With r2SCAN, we obtain for ordered Hf$_{0.5}$Zr$_{0.5}$SnS$_4$ (space group C2/m) (+0.5% strain applied along the [010] axis) a m$_e$* of 0.25 m_0. With PBE+D3(BJ), we obtain for ordered W$_{0.5}$Mo$_{0.5}$SSe (space group Cm) (+2.4% strain applied along the [001] axis) a m$_e$* of 0.65 m_0. Calculations on Mg$_2$TiGeO$_6$ (space group R3) with PBE yield a m$_e$* of 1.36 m_0. Calculations on ordered ScIn$_{0.5}$Ga$_{0.5}$O$_3$ (space group R3) (+3% strain applied along the [1$\bar{1}$00] axis) with r2SCAN yield a m$_e$* of 0.44 m_0. With PBE+D3(BJ), we obtain for ordered Mo$_{0.25}$W$_{0.75}$S$_{1.5}$Se$_{0.5}$ (space group Cm) (+1.6% strain applied along the [001] axis) (remark: doubtful) a m$_e$* of 0.55 m_0. Calculations on Pb$_3$ZrHf$_2$O$_9$ (space group Pm) with TPSS yield a m$_e$* of 0.33 m_0. Calculations on θ-Al$_2$O$_3$ (space group C2/m) (pressurized to 5 GPa) with optB88-vdW yield a m$_e$* of 0.40 m_0. With r2SCAN, we obtain for Ga5PAs4 (space group R3m) (+1% biaxial strain in the (0001) plane) a m$_e$* of 0.07 m_0.